First-principles data

| Crystal | Symmetry | Theory | Energy separation between the two highest valence bands [eV] |
|---|---|---|---|
| Al13Tl3S21 | No. 8 | DFT (r2SCAN) | 0.00 |
| TaTiSbO6 | No. 163 | DFT (r2SCAN) | 1.27 |
| Sr5Ga2F16 | Ccce | DFT (r2SCAN) | 0.00 |
| BaNa2S2 | No. 164 | r²SCAN+rVV10 | 0.00 |